Simulation summary

amorphous Si₃N₄, surface groups: 4.3 NH₂/nm² + 4.3 NH/nm², reaction C5H7O2* + H* → Hacac at a full inhibitor layer of acetylacetone (enol) (bound by Hacac + NH2* → C5H7O2* + NH3; 3.4 per nm²), in-plane cell area 1.16 nm² | HSE06-D3(BJ)//r2SCAN+rVV10 (remark: r2SCAN+rVV10 missed its lab check on layers' densities and losses; its edge-sharing tetrahedra may be unusually reactive; one patch of a glass that a learned potential made; the product isn't quite the equation's; the slab has a lower form) | energy of reaction to the separated products 3.68 eV